First-principles data

Calculations on CoPt3Fe4 intermetallic (space group C2/m, monoclinic) with SevenNet-l3i5 (machine-learned potential) yield an E_f of -0.14 eV per atom.

With hybrid DFT (HSE06), we obtain for As8 O8 S1 Te3 (space group P4/mmm, tetragonal) (remark: doubtful: it includes the strain energy of another functional's geometry) an E_f of -0.27 eV per atom.

Calculations on HfRuGa2 (space group Cmcm) with DFT (PBEsol) yield an E_f of -0.45 eV per atom.

Calculations on Cs1 P1 Rb1 Sb1 Zn2 (space group P-3m1, trigonal) with SOGGA yield an E_f of -0.27 eV per atom.

Calculations on Cd5 S6 Se1 Zn2 (space group R3m, rhombohedral) with DFT (r2SCAN) yield an E_f of -0.81 eV per atom.

With SevenNet-l3i5 (machine-learned potential), we obtain for As3 Ga4 In3 Sb4 (space group R3m, rhombohedral) an E_f of -0.16 eV per atom.

With AM05, we obtain for TaCoNiAl5 intermetallic (space group Pmm2, orthorhombic) an E_f of -0.34 eV per atom.

With mBEEF, we obtain for chromium cobalt boride (Cr2CoB2) (space group Immm, orthorhombic) (remark: doubtful: it includes the strain energy of another functional's geometry) an E_f of -0.18 eV per atom.

With DFT (PBEsol), we obtain for Fe2Co2Pd3 intermetallic (space group R3m, rhombohedral) an E_f of 0.08 eV per atom.

With vdW-DF3-opt2, we obtain for La6SnPb2 (space group Amm2) (remark: doubtful: it includes the strain energy of another functional's geometry) an E_f of -0.52 eV per atom.

Calculations on lithium zinc scandium oxide (LiZn2ScO4) (space group Ama2, orthorhombic) with DFT (PBEsol) yield an E_f of -2.18 eV per atom.

Calculations on strontium hafnium tin selenide (Sr2HfSnSe6) (space group P4mm, tetragonal) with optPBE-vdW yield an E_f of -1.11 eV per atom.